First-principles data

When gaseous FeI(CO)2 (name: dicarbonyliodoiron) is calculated with PBE0-D3(BJ)//ωB97X-D3(BJ) (remark: not checked against measurements), the vertical ionization potential is 8.16 eV, the adiabatic ionization energy is 7.82 eV and the AEA is 2.17 eV. When Ar migration by the interstitial mechanism in Al3Sc in Pm-3m (at rest Ar takes a site of Al and pushes that atom out) is calculated with PBEsol on rescaled r2SCAN geometries (remark: not checked against measurements; the small cell strains the interstitial, raising its energy), the migration barrier for 3D diffusion without ZPE correction is 1.46 eV and the Em for 3D diffusion (incl. r2SCAN ZPE) is 1.47 eV. When hydrogen at an interstitial site (H_{i}) in 2H-MoSe2 (with the pure elements as reservoirs) is calculated with rev-vdW-DF2 with HSE06 band edges (remark: not checked against measurements), the defect formation energy with EF halfway between the VBM and CBM is 0.79 eV and the ground-state defect charge for EF − EV = Eg/2 is 1 e. When polar orthorhombic (Pca21) HfO2 with Mg on 3.12% of the cation sites and compensating vacancies on 1.56% of the O sites ((111) film at +2% biaxial strain, one quasi-random Hf31MgO63 cell, uniform polarization reversal with the polar and spacer layers swapping roles) is calculated with r2SCAN (remark: not checked against measurements), the relative energy of the reversed state (initial state = 0, dopants not redistributed) is 11.1 meV per formula unit and the switched charge density along c divided by two (Ps) is 43.2 μC cm⁻².